Calculated properties

According to HSE06 hybrid DFT, a substitutional Au atom (Au_C) in cubic diamond (carbon) (most favourable atomic arrangement for each defect charge) (remark: the spin is unsure) has a change in charged-state formation energy at E_F = VBM, q = -1, hydrostatic ΔV/V = -1.5% of 706 meV, a change in charged-state formation energy at E_F = VBM, q = -1, hydrostatic ΔV/V = +1.5% of -688 meV, a change in defect formation energy at -2% biaxial strain in the (001) plane, most favorable orientation, charge state -1, Fermi level at the VBM of 1355 meV, a change in defect formation energy at +2% biaxial strain in the (001) plane, most favorable orientation, charge state -1, Fermi level at the VBM of -1996 meV and a ΔE_form (-1% strain, uniaxial stress ∥ [110], q = -1, E_F at VBM, most stable orientation) of 289 meV.

At the HSE06-D3(BJ)//r²SCAN+rVV10 with a ωB97M-V cluster correction level, the etch step (*O)2SiF2 + PF5(g) → (*O)SiF3 + *OPF4 (PF5 breaking the Si-O back bond; once the site has reacted with 1 HF) on hydroxylated α-cristobalite SiO2(101) (4.9 OH/nm², single silanols) (1.63 nm² slab model) (remark: not checked against measurements) shows a reactant adsorption energy (negative if bound) of -0.28 eV and a product energy relative to the separated reactants of 0.37 eV.